Calculated properties

Calculations on B2 CaPd with r2SCAN yield a density of states N(E) averaged over approximately E<sub>F</sub> ± 0.4 eV of 0.344 states/eV per atom.
With HSE06, we obtain for anti-PbCl2-type rubidium telluride (1 1 0) (9.4 Å thick film) an electron affinity (EA) of 1.3 eV. Experiment gives Rb2Te (phase not stated) an electron affinity of 0.5 eV.
Calculations on URuGa intermetallic (#157) with LDA yield a density of states N(E) averaged over approximately E<sub>F</sub> ± 0.4 eV of 1.827 states/eV per atom, a spin polarization ratio near the Fermi energy of 35.19 % and a largest single-site spin moment (m<sub>max</sub>) of 1.111 μB.
Calculations on MgTe (Fm-3m) with HSE06 yield a unit cell dimension a of 5.924 Å, a density of 4.853 g/cc, a mean nearest-neighbour (NN) spacing of 2.962 Å and a mean Te–neighbor distance (6 nearest neighbors) of 2.962 Å. Measurements on MgTe (wurtzite, P63mc) find a density of 3.85 g/cm³.
Calculations on Mo<sub>5</sub>Cr<sub>3</sub>N<sub>8</sub> (molybdenum chromium nitride) (#156) with PBEsol yield a density of states N(E) averaged over approximately E<sub>F</sub> ± 0.4 eV of 0.547 states/eV per atom, an arithmetic mean of the Voigt and Reuss shear moduli of 234.1 GPa, an E<sub>VRH</sub> of 581.8 GPa, an elastic tensor component C<sub>11</sub> of 649.1 GPa, an elastic tensor component C<sub>12</sub> of 209.8 GPa and an elastic tensor component C<sub>13</sub> of 216.9 GPa.
With r2SCAN, we obtain for BaPdGe<sub>2</sub> (barium palladium germanide) (#166) a density of states N(E) averaged over approximately E<sub>F</sub> ± 0.2 eV of 0.339 states/eV per atom and an average Fermi velocity of 5.805 10⁵ m/s.
Calculations on the (0 1 0) surface of NbPtSi (niobium platinum silicide) (#62) (3.8 Å thick film) with BEEF-vdW yield an E<sub>vac</sub> − E<sub>F</sub> of 4.7 eV.
With HSE06, we obtain for Cs<sub>2</sub>TlSb (cesium thallium antimonide) (#44) a unit cell dimension a of 4.642 Å, a unit cell dimension b of 6.424 Å, a unit cell dimension c of 12.51 Å, a density of 5.269 g/cc, a mean nearest-neighbour (NN) spacing of 3.470 Å and a shortest interatomic contact of 2.986 Å.